formula  symmetry  case  functional  remark  result
In5As4Sb  I-4  +3.6% shear strain between [001] and [110]  GFN1-xTB (tight binding)  without LO-TO splitting  top zone-centre optical mode 228 cm-1
barium lanthanum niobium oxide Ba2LaNbO6  C2/m  +2% axial strain in the [100] direction  mBJ  -  calculated VBM–CBM gap 4.07 eV